## 4H-SiC in P63mc, Mg on Si's site next to S on C's site, 4H polytype, charge +1, spin 1/2, on the quasi-cubic site of C and the quasi-cubic site of Si, about C1 symmetry, nucleus: S with 3 Si at 2.16 to 2.17 Å and 1 Mg at 2.36 Å, part of the defect, 3.29 Å from the atom with the most spin
DFT-HSE06 results
remark: the isotropic part lacks core polarization
isotropic ³³S hyperfine constant: -3.63 MHz
³³S anisotropic hf interaction constant b (A_parallel = a_iso + 2b): 0.58 MHz